Formula	Symmetry	Theory	Remark	Result
Lu2(CN2)3	R32	DFT-HSE06	-	calculated direct gap Eg^dir 5.00 eV; bandgap calculated with spin–orbit coupling (SOC) 4.90 eV
cubic RbCaCoH6	F-43m	DFT-HSE06	-	calculated direct gap Eg^dir 4.30 eV; bandgap calculated with spin–orbit coupling (SOC) 4.22 eV
rhombohedral Sm6IrO12	R-3	DFT-HSE06	4f levels left out	calculated direct gap Eg^dir 2.15 eV
monoclinic Rb3NpPu2Se6	C2/m	DFT-HSE06	-	calculated direct gap Eg^dir 1.99 eV